Simulation summary

Calculations on Mo2GaC (P63/mmc) (on the lattice of Hf2GaC) with r²SCAN+SOC yield a computed band gap of 0.00 eV. In experiments on unstrained Mo2GaC (MAX phase, P63/mmc), the band gap is 0 eV (a metal, no gap). Calculations on NaH2N (Pmmn) with HSE06 yield a computed band gap of 3.47 eV. Calculations on TiGeO₄ (P2/c) with GGA-PBEsol yield a computed band gap of 2.30 eV. Calculations on gallium niobium oxide (GaNbO₄) (F-43m) with MS2 yield a computed band gap of 5.38 eV. Calculations on Sr₄Au₂AsP (P2/m) with HSE06 yield a computed band gap of 0.81 eV. With HISS, we obtain for the Mo-Al-Ni compound Mo₃AlNi₂ (P3m1) a computed band gap of 0.00 eV. With GW (G₀W₀@r²SCAN), we obtain for ordered Cs₀.₄Na₀.₆H (C2/m) a computed band gap of 5.14 eV. With HSE06, we obtain for copper oxide (Cu₂O) (Pn-3m) (uniaxial strain ε = +1.5% along [110]) a computed band gap of 2.06 eV. When unstrained Cu2O (Pn-3m) is measured, the band gap is 2.17 eV (300 K, direct).